Calculated properties

Q: What does DFT-HSE06 give for Ni3Cr4O9 [No. 15]?
A: The calculated band gap is 3.99 eV.

Q: What does r2SCAN+rVV10 give for CoTa2F12·2H2O [No. 2]?
A: The calculated least direct gap is 2.00 eV.

Q: What does r2SCAN+rVV10 give for BaAl2Te4 [No. 66]?
A: The shear modulus is 16 GPa and the Young's modulus is 40 GPa.

Q: What does DFT-r2SCAN give for Fe12CN2 [No. 15]?
A: The density is 7.35 g/cm³, the energy above competing phases is 89 meV/atom, the cohesive energy is 4.85 eV/atom and the states at Fermi level is 0.53 per eV per atom.

Q: What does r2SCAN+D4 give for the (201) surface plane of As2Se2S [No. 62]?
A: The surface energy is 0.19 J/m2.

Task: estimate the DFT-r2SCAN result for BaLa5AlSnN2 [No. 123].
Answer: net magnetic moment 0.00 μB/atom

Task: estimate the DFT-r2SCAN result for La7Se10 [No. 82].
Answer: volume 27.9 Å³/atom

Q: What does r2SCAN, at 300 K with vibrations give for Pb2Y2O7 [No. 227]?
A: The volume at 300 K with vibrations by r2SCAN is 13.95 Å³ per atom.

Q: What does DFT-r2SCAN give for AcW2Si2C [No. 123]?
A: The formation energy is -0.34 eV/atom.

Task: estimate the RPBE result for the (101) surface of ScTiCo2Si2 [P21/m].
Answer: adsorption energy of whole N2 in RPBE -0.76 eV

Q: What does DFT-r2SCAN give for Ca3Ga2As2S2 [P63/mmc]?
A: The density is 3.80 g/cm³, the energy above competing phases is 1 meV/atom and the cohesive energy is 4.14 eV/atom.

Q: What does r2SCAN+rVV10 give for Tl4Ta3WO12 [No. 166]?
A: The volume is 14.9 Å³/atom.

Task: estimate the r2SCAN+U, with Er³⁺ and U = 5 eV result for Er6PtCl10 [No. 2] (U: 5, valence: 3).
Answer: position of the highest filled 4f level by r2SCAN+U -7.7 eV and position of the lowest empty 4f level by r2SCAN+U 1.0 eV

Q: What does DFT-r2SCAN give for Ga3Al2O6(AsO4) [No. 148]?
A: The shear modulus is 75 GPa and the Young's modulus is 190 GPa.

Task: estimate the DFT-r2SCAN result for Sc2GaAlTe6 [No. 31].
Answer: shear modulus 15 GPa and Young's modulus 37 GPa

Q: What does DFT-r2SCAN give for the (310) surface plane of BeGaSiN3 [No. 9]?
A: The surface energy is 2.45 J/m2.